{"formula": "θ-aluminum(III) oxide", "sg": "No. 12", "case": "migration of the Cl(O)–Vac(O) pair, path: the lowest for long-range travel along one line, charge +1", "xc": "r2SCAN", "remark": "a doubtful electronic state; not checked against measurements", "activation energy for migration [eV]": 4.40}
{"formula": "a-In–Ga–Zn–O with cation ratio In:Ga:Zn = 1:3:6", "case": "O atom (bonded to 1 Ga and 2 Zn; 2.46 Å from the defect) at an O vacancy holding one H (charge -1; as H on metal; the missing O was bonded to 1 In, 1 Ga and 2 Zn; nearest metals Zn at 1.5 Å, Ga at 1.7 Å, Zn at 2.0 Å, In at 2.6 Å and Ga at 3.5 Å)", "xc": "r2SCAN", "remark": "such values missed their lab check; a learned potential made the glass; metals trap two of the electrons, and in HSE06 such forms are almost never as stable as charge +1", "¹⁷O quadrupolar coupling constant C_Q [MHz]": 6.05, "EFG asymmetry parameter η": 0.34}
{"formula": "bare anatase TiO2(101)", "case": "reaction SiH3* → SiH2* + H* (further dissociation; following SiH3(NiPr2) → SiH3* + NiPr2*; the grafted Si is bonded to one O of the surface), 1.16 nm² cell", "xc": "transition-state theory on RPBE//r2SCAN+rVV10", "remark": "not checked against measurements", "log10[k(100 °C)/s⁻¹]": 2.2, "log10[k(200 °C)/s⁻¹]": 4.3, "log10[k(300 °C)/s⁻¹]": 5.7, "log10[k(400 °C)/s⁻¹]": 6.7}
{"formula": "tetragonal lead(II) titanate", "sg": "No. 99", "case": "P(O) center, on the 2c site with 2 Ti neighbours at a mean 1.97 Å", "xc": "r2SCAN", "Q_Bader(P), q = +7 [e]": 3.27, "Q_Bader(P), q = +6 [e]": 2.91, "Q_Bader(P), q = +5 [e]": 2.37, "Q_Bader(P), q = -1 [e]": -1.08}
{"formula": "monoclinic zirconium(IV) oxide", "sg": "No. 14", "case": "nearest-neighbor Al(Zr)–Sr(Zr) pair, in its lowest form at each charge", "xc": "r2SCAN", "remark": "not checked against measurements", "relaxation volume at charge -3, Fermi level at the top of the valence band [Å³]": 12.1, "relaxation volume of the defect with charge -3, electron chemical potential at the CBM [Å³]": 11.7, "dΔE_f/dε for (001) in-plane biaxial strain (positive in tension), q = -3, εF = 0 at the VBM [meV/%]": -164, "formation energy change per unit tensile strain under [100] uniaxial stress, q = -3, EF at the valence band maximum [meV/%]": -180}
{"formula": "reaction Ru(MeCp)2* → Ru(cyclo[C(CH2)CHCHCHCH])(MeCp)* + H* on Ru(0001) precovered with 1.3 (MeCp) per nm²", "case": "1.59 nm² cell", "xc": "r2SCAN+rVV10//rev-vdW-DF2", "remark": "the same calculation in rev-vdW-DF2 missed its lab check on clean surfaces' barriers; any barrier to entering the layer is left out", "apparent activation barrier, referenced to the gas-phase reactant [eV]": -0.68}
{"formula": "copper monoiodide", "sg": "No. 216", "case": "in tension along [100], other stresses relaxed", "xc": "r2SCAN", "remark": "past the first instability in r2SCAN", "true stress σ at a tensile strain of 60% [GPa]": 14.9, "true stress σ at a tensile strain of 62.5% [GPa]": 14.9, "true stress σ at a tensile strain of 65% [GPa]": 14.9, "true stress σ at a tensile strain of 67.5% [GPa]": 14.9, "true stress σ at a tensile strain of 70% [GPa]": 14.8}
{"formula": "single Ag atom adsorbed on the Cu(100) surface at a biaxial tensile strain of 3%", "xc": "RPBE", "remark": "not checked against measurements", "activation energy for adatom hopping along the easiest direction [eV]": 0.373, "surface exchange barrier [eV]": 0.719}
{"formula": "Pd_Ti in TiSi2(131) (C54 phase, Si/Ti termination, site depth 0.6 Å)", "case": "axes a < b < c", "xc": "rev-vdW-DF2", "remark": "this method missed its lab check on pure metals", "E_sub (Pd replacing Ti, solid Pd and Ti as references) [eV]": 0.45, "E_seg (vs. equivalent site 4.6 Å deep, negative when this site is preferred) [eV]": -0.75}
{"formula": "silicon(IV) oxide", "case": "recoiling Si atom, α-quartz structure, bonded to 4 O, 180-atom cell at 0 K, kicked along [0.27 -1 0.73 -0.64], 49° from pointing at a bonded neighbour, on a line that passes 1.2 Å from the O atom 3.3 Å ahead, one trajectory after a recoil of 35.7 eV", "xc": "r2SCAN molecular dynamics", "ΔE_pot at 3.59 fs (relative to the pristine crystal) [eV]": 5.03, "ΔE_pot at 5.07 fs (relative to the pristine crystal) [eV]": 7.14, "ΔE_pot at 7.4 fs (relative to the pristine crystal) [eV]": 8.37, "ΔE_pot at 10.76 fs (relative to the pristine crystal) [eV]": 10.95, "ΔE_pot at 16.24 fs (relative to the pristine crystal) [eV]": 15.96, "ΔE_pot at 24.93 fs (relative to the pristine crystal) [eV]": 20.78}
{"formula": "osmium", "sg": "No. 194", "case": "cadmium diffusion via vacancies, on Os's site, paired with a vacancy of Os", "xc": "r2SCAN", "Bader charge of Cd in the lowest-energy configuration [e]": 0.39, "Cd magnetic moment in the lowest-energy configuration [μB]": 0, "defect-induced volume change upon relaxation, lowest-energy state [Å³]": 0.0, "minimum Cd-Os distance in the ground state [Å]": 2.69}
{"formula": "monoclinic hafnium(IV) oxide", "case": "nearest-neighbor Si(Hf)–Ti(Hf) pair, in its lowest form at each charge", "xc": "DD-r2SCAN", "remark": "the spin is unsure; not checked against measurements", "(-/2-) level relative to the valence band maximum [eV]": 5.35, "d(ET − EV)/dp, -1/-2 level [meV/GPa]": 29, "∂(E_CBM − ε(-1/-2))/∂P [meV/GPa]": -21}
{"formula": "amorphous Ga-Zn-O with Ga:Zn = 1:2", "case": "O atom (of those within 4 Å) whose 1s level changes most at an O vacancy (charge +2)", "xc": "r2SCAN with half a core hole", "remark": "such values missed their lab check; a learned potential made the glass; most sites include a lasting rearrangement of the glass", "site-averaged oxygen K-edge X-ray absorption onset for the 6 atoms bound to 1 gallium and 2 zinc (taken at 0.25 Mb after 1 eV broadening and calibration to the experimental peak of ZnO) [eV]": 531.79, "site-averaged oxygen K-edge X-ray absorption onset for the 10 atoms bound to 1 gallium and 3 zinc (taken at 0.25 Mb after 1 eV broadening and calibration to the experimental peak of ZnO) [eV]": 532.15, "centre of gravity of the oxygen K-edge absorption spectrum over 528–548 eV, with 1 eV broadening and calibration to the measured peak of ZnO, averaged across 31 sites [eV]": 538.93, "normalized first moment of the O K-edge XAS over 528–548 eV (1 eV broadening, energy axis aligned to the experimental ZnO peak, lowest of 31 sites) [eV]": 538.36, "normalized first moment of the O K-edge XAS over 528–548 eV (1 eV broadening, energy axis aligned to the experimental ZnO peak, highest of 31 sites) [eV]": 539.54, "1σ width of the distribution of O K-edge spectral centroids over 31 absorbing sites [eV]": 0.25}
{"formula": "bare 4H-SiC(11-20)", "case": "N atom (bonded to 2 C and Hf, and to Si of the surface; one of 3 alike) of intact adsorbed Hf(NMe2)4, coverage 0.93 per nm²", "xc": "HSE06 ΔSCF on r2SCAN+rVV10 geometries", "remark": "its lab check passed, but had no case like this; partly dissociated, with a bond stretched by over 18%", "N 1s BE (vs. E_vac of the adsorbate-free surface, one-point calibration to experiment) [eV]": 405.11}
{"formula": "HfZrO4", "sg": "Pc", "case": "W on Hf's site next to a vacancy of Zr, polar orthorhombic phase, Hf and Zr in alternate (001) planes, charge -1, spin 1/2, about C1 symmetry, nucleus: O with 2 Hf at 2.16 to 2.29 Å, 2 Zr at 2.18 to 2.27 Å and 1 O at 2.22 Å, 2.22 Å from the atom with the most spin", "xc": "HSE06", "remark": "this charge is never the stable one", "a_iso(¹⁷O) [MHz]": -50.4, "¹⁷O anisotropic hfi parameter (A∥ − a)/2 [MHz]": -27.6, "¹⁷O quadrupole coupling constant [MHz]": -2.27, "EFG asymmetry parameter η": 0.58, "Voronoi atomic spin population ρ [electrons]": 0.162, "s-projected spin magnetization within the atom's PAW sphere [electrons]": 0.007}
{"formula": "low-density amorphous InGaZnO4 (4.75 g/cm³)", "case": "In atom (neighbours O at 2.05, 2.13 and 2.16 Å; nearest metal Zn at 3.02 Å; 2.11 Å from the defect) with the most spin in its sphere at an O vacancy (charge +1; the missing O was bonded to 2 In and 1 Zn; nearest metals In at 2.1 Å, Zn at 2.4 Å, Zn at 2.8 Å, Zn at 3.7 Å and Ga at 4.0 Å)", "xc": "LAK on r2SCAN geometries", "remark": "a learned potential made the glass; this form is never the stable one in HSE06", "s-projected atomic spin population (PAW sphere) [electrons]": 0.221, "p-orbital spin population in the atom's PAW sphere [electrons]": 0.095, "d spin density integrated over the atom's PAW sphere [electrons]": -0.011}
{"formula": "alpha-quartz germanium(IV) oxide", "sg": "No. 152", "case": "nearest-neighbor Al(Ge)–Vac(O) pair, charge 0, spin 1/2, about C1 symmetry, nucleus: Al with 4 O at 1.69 to 1.97 Å, part of the defect, 4.35 Å from the atom with the most spin", "xc": "PBEsol on HSE06 geometries", "remark": "the isotropic part lacks core polarization", "a_iso(²⁷Al) [MHz]": -0.02, "²⁷Al anisotropic hyperfine constant b (A∥ = a + 2b) [MHz]": 0.30}
{"formula": "amorphous In-Ga-O with In:Ga = 2:1", "case": "O atom (bonded to 2 In and 1 Ga at 1.91 to 2.14 Å), defect-free, quenched sample 7", "xc": "r2SCAN with semicore states", "remark": "such values missed their lab check; a learned potential made the glass", "¹⁷O quadrupolar coupling constant C_Q [MHz]": 4.86}
{"formula": "otherwise clean InN(10-10)", "case": "reaction SiH3* → SiH2* + H* (decomposition of an adsorbed fragment; the group's H moves to a surface N atom that is two bonds from its site, and its Si atom bonds to a surface In atom that is three or more bonds from its site) at two bonded surface atoms (In-H and N-SiH3), 1.61 nm² cell", "xc": "r2SCAN+rVV10", "remark": "this method missed its lab check on barriers", "forward activation energy [eV]": 1.22}
{"formula": "H-passivated Si(111) surface with one H per top-layer Si", "case": "ordered monolayer of the alkene C9H10 (Si-H* + R-CH=CH2 → Si-CH2CH2R*, R = benzyl), 5.21 molecules per nm², 2 per cell", "xc": "rev-vdW-DF2", "remark": "this kind of calculation missed its lab check; such tilts were far too large", "tail tilt ⟨θ⟩ from the surface normal [deg]": 32.5}
{"formula": "vanadium(III) nitride", "sg": "No. 187", "case": "germanium diffusion via vacancies, on V's site, paired with a vacancy of V, rich limits set by the pure elements or spontaneous vacancies, ignoring other compounds", "xc": "PBEsol on r2SCAN geometries", "remark": "the same calculation in r2SCAN missed its lab check; a structure wasn't relaxed in its final electronic state; diffusion in real samples may be far faster", "V-rich activation energy for diffusion via equilibrium vacancies [eV]": 7.18, "N-rich activation energy for diffusion via equilibrium vacancies [eV]": 4.42}
{"formula": "A-type lanthanum sesquioxide", "case": "Mn(La) center, charge +1, spin 3/2, about Cs symmetry, nucleus: O with 1 Mn at 1.79 Å and 3 La at 2.55 to 2.70 Å, 1.79 Å from the atom with the most spin, mean of 2 alike", "xc": "DD-PBE0 on HSE06 geometries", "remark": "this charge is never the stable one", "a_iso(¹⁷O) [MHz]": -4.68, "¹⁷O anisotropic hfi parameter (A∥ − a)/2 [MHz]": 7.22, "¹⁷O quadrupole coupling constant [MHz]": -4.75, "Voronoi atomic spin population ρ [electrons]": 0.053}
{"formula": "heavily beryllium-doped 4H-SiC (P6_3mc) with 1.56% carbon-site substitution (7.6×10²⁰ cm⁻³)", "case": "periodic array of neutral dopants, site beside 4 Si (quasi-cubic), at the undoped r2SCAN lattice, site symmetry 3m, no spin-orbit coupling", "xc": "HSE06 on r2SCAN geometries", "remark": "not checked against measurements; another form is close in energy, and other methods may prefer it; the valence band edge is ill-defined", "calculated centroid of the lowest minority-spin in-gap impurity band above the VBM [eV]": 0.82, "calculated lower band edge of the lowest impurity band in the minority-spin channel inside the gap, above the valence-band top [eV]": 0.79, "calculated lowest spin-minority gap impurity band, upper edge above the VBM [eV]": 0.96, "fractional occupancy of the lowest in-gap impurity band in the minority spin channel [%]": 100, "Be site-projected fraction of the lowest minority-channel impurity band in the gap [%]": 28, "contribution of the neighbors of Be to the lowest minority-spin impurity band in the gap [%]": 29}
{"formula": "a-In–Ga–Zn–O with cation ratio In:Ga:Zn = 1:4:1", "case": "Ga atom (bonded to 5 O; to 6 O without the defect; 2.34 Å from the defect) at an O vacancy holding one H (charge +1; as H on metal; the missing O was bonded to 1 In, 2 Ga and 1 Zn; nearest metals Ga at 1.8 Å, Zn at 2.1 Å, Ga at 2.3 Å, In at 2.4 Å and Ga at 3.5 Å)", "xc": "r2SCAN", "remark": "not checked against measurements; a learned potential made the glass; without the cell's charged background, about 0.2 eV higher per unit of positive charge; with the core hole its sign may differ", "initial-state chemical shift of the Ga 1s binding energy from its mean in the defect-free film [eV]": 0.27, "initial-state chemical shift of the Ga 1s XPS binding energy from the same atom's defect-free value [eV]": 0.37}
{"formula": "SiO2 on (111) silicon", "case": "O atom (bonded to 2 Si at 1.63 to 1.64 Å with an angle of 150°; 0.0 Å from the defect's centre; 4.2 Å into the amorphous SiO2 from the interface) at an O dangling bond (backed by one Si) (charge 0; spin moment 1 μB; 4.2 Å into the amorphous SiO2 from the interface) in a stack", "xc": "PBEsol ΔSCF on HSE06 geometries", "remark": "atoms' shifts narrowly missed their lab check; one small model of the interface; the mean of any spin-split line; atoms move off their sites; the defect has rebonded away from its first site", "ΔBE (O 1s, same atom, with defect minus without) [eV]": -0.50}
{"formula": "breaking of the silicon–nitrogen bond of Si(CH2SiH3)(OH)2-NHSiH3, a cluster mimicking SiCN, by the F⁻ anion with the NH4⁺ cation in water", "case": "3 further explicit waters, etchant at 1 mol/L, its parts already together, associative path", "xc": "B3LYP-D4/C-PCM", "remark": "this method missed its lab check; ωB97M-V's Si-N barriers are far below those from measured etch rates", "increase in Gibbs energy at 25 °C across the pair of points setting the barrier in ωB97M-V [kJ/mol]": 69.8}
{"formula": "clean Co(0001) surface", "case": "C atom (bonded to 3 H and Pt; one of 3 alike) of intact adsorbed Pt(MeCp)Me3, coverage 1.19 per nm²", "xc": "RPBE ΔSCF on r2SCAN+rVV10 geometries", "remark": "not checked against measurements; at best metastable, as a reacted form is lower; the hole is probably overscreened in this small cell; a charge-transfer final state, so the main line may lie higher", "C 1s XPS chemical shift vs. C bonded to 3 H and Pt in gas-phase (MeCp)PtMe3 (adsorbate-free surface work function added) [eV]": -0.19}
{"formula": "AlCu3", "sg": "No. 59", "case": "nearest-neighbor C(i)–Vac(Cu) pair, vacancy on the 4e Cu site, with the a axis shorter than b", "xc": "RPBE + defect scattering theory", "remark": "not checked against measurements", "Δρ0,avg/c in the dilute limit [μΩ cm per at.%]": 12.1}
{"formula": "amorphous Ga-Zn-O with Ga:Zn = 1:1", "case": "O atom (bonded to 4 Zn; 3.06 Å from the defect) at interstitial H (charge +1; as a hydroxyl; nearest metals Zn at 2.2 Å, Ga at 2.3 Å, Zn at 2.4 Å, Zn at 2.6 Å and Ga at 2.6 Å)", "xc": "LAK on r2SCAN geometries", "remark": "such values missed their lab check; a learned potential made the glass", "¹⁷O quadrupolar coupling constant C_Q [MHz]": 1.66}
{"formula": "galena (lead monosulfide)", "case": "Cu(i) center", "xc": "DD-RSH-CAM + a hydrogenic model with r2SCAN's band mass", "remark": "a lower state may be missing; spin-orbit coupling matters here, and is left out; less sure for a partly filled d or f shell; this method missed its lab check", "(+/0) level relative to the valence band maximum [eV]": 0.59, "(+/0) level's depth below the conduction band minimum [eV]": 0.00, "measured": "PbS (Fm-3m): defect level below the conduction band 0.02 eV (for Cu, donor, interstitial, Hall effect)"}
{"formula": "C-for-Si substitution at the CSL interface of tetragonal WSi2(110) and TiN(111) (N-terminated)", "case": "one solute atom per 0.71 nm², matched at 4:9 surface cells, rotated by 0.2°, TiN strained by 1.2% and 0.4%", "xc": "r2SCAN", "remark": "not checked against measurements; an idealized interface, with no sites tried inside the TiN", "solute binding energy at the most stable site relative to a substitutional site in bulk WSi2, negative if bound [eV]": -2.77}
{"formula": "Si on Ga's site with added H near the interface of Al2O3 on GaN(0001)", "case": "3.5 Å into the GaN from interface 1, the Ga face, (0001), of GaN against Al2O3", "xc": "HSE06", "remark": "one site in one model; the passivant doesn't stay bonded at the defect; not checked against measurements", "binding energy with respect to atomic H (positive = exothermic binding), q = +1 → +1 [eV]": -0.58}